Within DFT-r2SCAN, CsNbB2O6 [Pmn21] is found to have an electrons per atom (filled shells, Cs 5p) of 6.0, a band centre from the valence band top (filled shells, Cs 5p) of -6.00 eV, an electrons per atom (filled shells, Nb 4d) of 2.6, a band centre from the valence band top (filled shells, Nb 4d) of -3.48 eV, an electrons per atom (filled shells, B 2p) of 1.1 and a band centre from the valence band top (filled shells, B 2p) of -4.47 eV.
C7H10OS4Si [P-1] was studied in r2SCAN+rVV10, where its electrons per atom (filled shells, O 2p) equals 4.5, its band centre from the valence band top (filled shells, O 2p) equals -4.24 eV, its electrons per atom (filled shells, S 3p) equals 3.9 and its band centre from the valence band top (filled shells, S 3p) equals -3.24 eV.
Within r2SCAN+rVV10, Au2Cs6I3Cl [C2/m] is found to have an electrons per atom (filled shells, Cl 3p) of 5.8 and a band centre from the valence band top (filled shells, Cl 3p) of -1.66 eV.
Within DFT-r2SCAN, Sn3FeHf5 [P63/mcm] is found to have an electrons per atom (filled shells, Sn 5p) of 3.0 and a band centre from the Fermi level (filled shells, Sn 5p) of -3.03 eV.
YLa3Sb2 [Immm] was studied in r2SCAN+rVV10, where its electrons per atom (filled shells, La 5d) equals 2.3, its band centre from the Fermi level (filled shells, La 5d) equals -1.71 eV, its electrons per atom (filled shells, La 4f) equals 0.1, its band centre from the Fermi level (filled shells, La 4f) equals -1.54 eV, its electrons per atom (filled shells, Y 4d) equals 2.1 and its band centre from the Fermi level (filled shells, Y 4d) equals -1.47 eV.
Within DFT-r2SCAN, LaYMg2Au4 [R-3m] is found to have an electrons per atom (filled shells, Au 5d) of 9.7 and a band centre from the Fermi level (filled shells, Au 5d) of -4.96 eV.
Within DFT-r2SCAN, PdNbHf2 [P4/mmm] is found to have an electrons per atom (filled shells, Hf 5d) of 2.9, a band centre from the Fermi level (filled shells, Hf 5d) of -1.96 eV, an electrons per atom (filled shells, Nb 4d) of 4.4, a band centre from the Fermi level (filled shells, Nb 4d) of -1.50 eV, an electrons per atom (filled shells, Pd 4d) of 9.2 and a band centre from the Fermi level (filled shells, Pd 4d) of -3.96 eV.
Within DFT-r2SCAN, CuSc6As2 [P-62m] is found to have an electrons per atom (filled shells, Sc 3d) of 1.9, a band centre from the Fermi level (filled shells, Sc 3d) of -1.69 eV, an electrons per atom (filled shells, Cu 3d) of 9.6, a band centre from the Fermi level (filled shells, Cu 3d) of -3.57 eV, an electrons per atom (filled shells, As 4s) of 1.6 and a band centre from the Fermi level (filled shells, As 4s) of -11.64 eV.
GaIn2Au6 [P-3m1] was studied in DFT-r2SCAN, where its electrons per atom (filled shells, Au 5d) equals 9.7, its band centre from the Fermi level (filled shells, Au 5d) equals -4.79 eV, its electrons per atom (filled shells, In 5s) equals 1.4, its band centre from the Fermi level (filled shells, In 5s) equals -5.71 eV, its electrons per atom (filled shells, In 5p) equals 2.2 and its band centre from the Fermi level (filled shells, In 5p) equals -3.74 eV.
SnAg6Mg8 [R-3] was studied in DFT-r2SCAN, where its electrons per atom (filled shells, Ag 4d) equals 9.9, its band centre from the Fermi level (filled shells, Ag 4d) equals -5.42 eV, its electrons per atom (filled shells, Sn 5s) equals 1.7, its band centre from the Fermi level (filled shells, Sn 5s) equals -7.45 eV, its electrons per atom (filled shells, Sn 5p) equals 3.7 and its band centre from the Fermi level (filled shells, Sn 5p) equals -2.89 eV.
Ba3Sn2P4 [P21/c] was studied in r2SCAN+rVV10, where its electrons per atom (filled shells, Ba 5p) equals 6.0, its band centre from the valence band top (filled shells, Ba 5p) equals -12.94 eV, its electrons per atom (filled shells, Sn 5s) equals 1.3, its band centre from the valence band top (filled shells, Sn 5s) equals -7.79 eV, its electrons per atom (filled shells, Sn 5p) equals 2.4 and its electrons per atom (filled shells, P 3p) equals 4.4.
C11H14N2OS [P-1] was studied in r2SCAN+rVV10, where its electrons per atom (filled shells, N 2p) equals 3.7, its band centre from the valence band top (filled shells, N 2p) equals -6.10 eV, its electrons per atom (filled shells, S 3p) equals 4.4 and its band centre from the valence band top (filled shells, S 3p) equals -1.16 eV.
alpha-Tl2TeO3 was studied in r2SCAN+rVV10, where its electrons per atom (filled shells, Tl 6s) equals 1.7, its band centre from the valence band top (filled shells, Tl 6s) equals -3.50 eV, its electrons per atom (filled shells, Tl 6p) equals 0.8, its band centre from the valence band top (filled shells, Tl 6p) equals -3.28 eV, its electrons per atom (filled shells, Te 5s) equals 1.3 and its band centre from the valence band top (filled shells, Te 5s) equals -8.73 eV.
ordered NiSb0.75As0.25 [P-6m2] was studied in DFT-r2SCAN, where its electrons per atom (filled shells, Ni 3d) equals 8.9, its band centre from the Fermi level (filled shells, Ni 3d) equals -2.32 eV, its electrons per atom (filled shells, Sb 5s) equals 1.7, its band centre from the Fermi level (filled shells, Sb 5s) equals -10.05 eV, its electrons per atom (filled shells, Sb 5p) equals 3.4 and its band centre from the Fermi level (filled shells, Sb 5p) equals -4.15 eV.
Hf3VPd12 [P4/mmm] was studied in DFT-r2SCAN, where its electrons per atom (filled shells, Hf 5d) equals 2.7, its band centre from the Fermi level (filled shells, Hf 5d) equals -3.54 eV, its electrons per atom (filled shells, V 3d) equals 3.6, its band centre from the Fermi level (filled shells, V 3d) equals -1.82 eV, its electrons per atom (filled shells, Pd 4d) equals 9.3 and its band centre from the Fermi level (filled shells, Pd 4d) equals -3.43 eV.
Within DFT-r2SCAN, Al3Sc [I4/mmm] is found to have an electrons per atom (filled shells, Sc 3d) of 2.2, a band centre from the Fermi level (filled shells, Sc 3d) of -1.77 eV, an electrons per atom (filled shells, Al 3p) of 2.2 and a band centre from the Fermi level (filled shells, Al 3p) of -3.30 eV.